Task: estimate the PBEsol on r2SCAN+rVV10 geometries result for a freestanding (011)-oriented HfO<sub>2</sub> thin film 8 cation layers thick, cut from the ferroelectric orthorhombic Pca2_1 phase (polar axis c, at +1.5% biaxial strain, with 1 × (OH⁻ added on the positive face and H⁺ added on the negative face) per 38 Å² cell) (remark: not checked against measurements; the bare film is only metastable).
Answer: reaction energy relative to the bare film per pair of charges added to the surfaces, with uptake of H<sub>2</sub>O (negative if favorable) -2.541 eV

Q: What does one-shot HSE06 on r2SCAN+rVV10 orbitals and geometries give for a freestanding (101)-oriented ZrO<sub>2</sub> thin film 8 cation layers thick, cut from the ferroelectric orthorhombic Pca2_1 phase (polar axis c, with 1 H2O taken up on each face and 1 × (H⁺ taken off on the positive face and H⁺ added on the negative face) per 37 Å² cell) (remark: not checked against measurements; the bare film is only metastable)?
A: The energy change per cell on H<sub>2</sub>O uptake, relative to the bare film (negative if favourable) is -4.396 eV.

Q: What does r2SCAN on r2SCAN+rVV10 geometries give for an unsupported 6-cation-layer Hf<sub>0.5</sub>Zr<sub>0.5</sub>O<sub>2</sub> (100) slab cleaved from the centrosymmetric orthorhombic Pbcn phase (indexed on a 4.9 × 5.7 × 5.2 Å cell, Hf and Zr in alternate planes, with 1 × (O replaced by 2 F) on each face per 30 Å² cell) (remark: not checked against measurements; the bare film is only metastable)?
A: The reaction energy relative to the bare film per O replaced by 2 F, consuming HF and releasing H<sub>2</sub>O (negative if favorable) is -2.962 eV.

Q: What does LDA on r2SCAN+rVV10 geometries give for a wurtzite ZnO (0001) slab model (space group P63mc, 6 cation layers, no substrate) (2×2 cell, with 3 × (F⁻ added on the positive face and H⁺ added on the negative face) per 36 Å² cell) (remark: not checked against measurements; unsure, as the film's gap is nearly or fully closed in r2SCAN+rVV10; includes the effect of the field from its faces' net charge; the bare film is only metastable)?
A: The reaction energy relative to the bare film per pair of charges added to the surfaces, with uptake of HF (negative if favorable) is -1.594 eV.